DFT results

formula  system  theory  result
aqueous [Ti(C6H4O2)2(OH)(H2O)]⁻ ion  distorted octahedral, singlet, ligand bound by 4 phenolic O; ligand, in any protonation state: catecholate  ωB97M-V/SMD//B3LYP-D4 with no outer waters  intrinsic atomic orbital charge on Ti 1.48 e; mean intrinsic atomic orbital charge per catecholate ligand -1.11 e; intrinsic atomic orbital charge on the water ligand 0.18 e; intrinsic atomic orbital charge on the hydroxide ligand -0.42 e; intrinsic atomic orbital charge on the most positive H 0.437 e
aqueous [Ti(C4H3O5)(OH)3]²⁻  distorted octahedral, singlet, ligand bound by 1 alcohol O and 2 carboxyl O; ligand, in any protonation state: L-malate  ωB97M-V/SMD//B3LYP-D4 with no outer waters  intrinsic atomic orbital charge on Ti 1.45 e; intrinsic atomic orbital charge on the L-malate ligand -2.06 e; mean intrinsic atomic orbital charge per hydroxide ligand -0.46 e; intrinsic atomic orbital charge on the most positive H 0.393 e